Formula	Symmetry	System	Theory	Remark	Defect formation enthalpy ΔH_f [eV]
Ca3YAu4	Im-3m	neutral Ca vacancy, 32-atom cell, from the pure elements	MACE-MPA-0 (machine-learned potential)	-	1.94
half-Heusler BiGdNi	-	neutral nickel antisite on the bismuth site, relative to the pure elements, supercell of 24 atoms	PBEsol	-	3.38
Ge9Si7	Cm	neutral Ge vacancy (site 3 of 9), 48-atom cell, Si-rich	LDA	doubtful: it includes the strain energy of another functional's geometry	3.12
orthorhombic C3Ta2Ti	No. 47	neutral carbon vacancy (site 1 of 4), relative to the pure elements, supercell of 48 atoms	HSE06	doubtful: it includes the strain energy of another functional's geometry	0.71